Computed values

Q: What does r2SCAN+rVV10 give for the reaction Si-C + H2 → Si-H + H-C of one molecule with one Si-C bond in non-crystalline SiOCN with 11 atom % H (represented by Si40O40N18C10H14) (at one 1.98 Å bond picked for a low product, with the attacked Si bonded to 3 O and 1 C, and the leaving C to 2 H and 2 Si at angles of 101°, 102° and 140° to the bond, with the molecule beside it, before it reacts) (remark: the glass is a bond-switching model)?
A: The Si–C distance (attacked atom to leaving atom) is 1.98 Å, the Si–H distance (attacked atom to the molecule's attacking atom) is 5.40 Å, the distance between the attacking H of the molecule and the transferred H is 0.75 Å and the C···H distance (leaving atom to transferred atom) is 3.72 Å.